{"formula": "orthorhombic ZnCu₂Mg₆", "sg": "Immm", "xc": "r²SCAN", "unscreened Drude plasma frequency ħω_p [eV]": 5.49, "minimum Drude plasma frequency over polarization directions [eV]": 4.90, "lowest plasmon frequency [eV]": 10.98, "localised surface plasmon Q factor (−ε_1/ε_2) for 633 nm light": 1.9, "solar absorptance α_s (opaque) [%]": 16, "VLT (10 nm film) [%]": 22}
{"formula": "tetragonal BeTl₂GeS₄", "sg": "I4̄", "xc": "r²SCAN", "Tl 6s orbital occupancy per atom": 1.9, "band center ε_6s − E_VBM of occupied Tl states [eV]": -4.15, "Tl 6p orbital occupancy per atom": 0.8, "Ge 4s orbital occupancy per atom": 1.2, "band center ε_4s − E_VBM of occupied Ge states [eV]": -10.16, "Ge 4p orbital occupancy per atom": 2.2}